Computed values

HSE06 hybrid DFT run on 4H-SiC (P63mc), Sc on Si's site next to vanadium (V, which isn't a vacancy) on Si's site, 4H polytype, charge +1, spin 1/2, on the quasi-cubic site of Si and the quasi-cubic site of Si, about C1 symmetry, nucleus: C with 3 Si at 1.86 to 1.88 Å and 1 Sc at 2.17 Å, with the most spin finished: ¹³C hyperfine tensor eigenvalue with the smallest absolute value = 4.79 MHz, ¹³C hyperfine principal value A2 (intermediate in magnitude) = 4.87 MHz, principal ¹³C hyperfine coupling constant of largest magnitude = 164 MHz, core-polarization contribution to the ¹³C isotropic hyperfine coupling constant = -61.2 MHz
HSE06 hybrid DFT run on C (Fd-3m), Be on C's site next to Sn on C's site, charge +1, spin 1/2, about Cs symmetry, nucleus: C with 3 C at 1.52 to 1.56 Å, 1 Be at 1.70 Å and 1 Sn at 2.25 Å, 3.11 Å from the atom with the most spin, mean of 2 alike finished: ¹³C hyperfine tensor eigenvalue with the smallest absolute value = 13.1 MHz, ¹³C hyperfine principal value A2 (intermediate in magnitude) = 13.3 MHz, principal ¹³C hyperfine coupling constant of largest magnitude = 43.0 MHz, core-polarization contribution to the ¹³C isotropic hyperfine coupling constant = -11.4 MHz